First-principles data

| Compound | Symmetry | Case | Method | Remark | Principal ¹³⁹La hyperfine value (smallest in size) [MHz] | Principal ¹³⁹La hyperfine value (middle in size) [MHz] | Principal ¹³⁹La hyperfine value (largest in size) [MHz] |
|---|---|---|---|---|---|---|---|
| hexagonal lanthanum(III) oxide | P-3m1 | point defect Cu_La, charge +2, spin 1, about C1 symmetry, nucleus: La with 7 O at 2.33 to 2.77 Å, 2.75 Å from the atom with the most spin | HSE06 | a lower, rearranged state exists; the isotropic part lacks core polarization | -9.49 | -11.6 | -12.5 |